Calculated properties

clean 2×1 Si(001) with all top-layer sites occupied by arsenic, reaction Bi (adatom) + As (top layer) → Bi (top layer) + As (adatom) (an adatom's exchange into the top layer), 2.36 nm² supercell by r²SCAN+rVV10 -> zero-point correction to the activation barrier -0.02 eV, zero-point correction to the reaction energy 0.00 eV
α-cristobalite SiO2(101) with 4.9 single silanols per nm², reaction O-Zr(C5H5)(NMe2)2* + NH3 → O-Zr(C5H5)(NH2)(NMe2)* + HNMe2 (co-reactant's ligand exchange; following O-H* + ZrCp(NMe2)3 → O-Zr(C5H5)(NMe2)2* + HNMe2; the grafted Zr is bonded to one O of the surface), 1.63 nm² cell by r²SCAN+rVV10 (remark: other bonds change too) -> zero-point correction to the activation barrier (from an intermediate) -0.03 eV, zero-point correction to the transition-state energy (relative to the separated reactants) 0.10 eV, zero-point correction to the reaction energy (from the separated reactants to the separated products) 0.03 eV